DFT results

Q: What does r2SCAN+rVV10 give for the ligand transfer O* + SO2Cl2 → O-SO2Cl* + Cl*, which hands Cl to a top Ti atom (originally bonded to 5 O) on bare (110) surface of rutile TiO₂ (in-plane supercell area: 1.15 nm2) (remark: sensitive to the slab's thickness)?
A: The r(Cl-Ti) at the TS, bond formed is 2.49 angstrom, the r(S-O) at the TS, bond formed is 2.01 angstrom, the S-Cl separation at the saddle point (bond broken in the reaction) is 2.60 angstrom and the lower bound on the imaginary frequency of the transition state is 194 1/cm.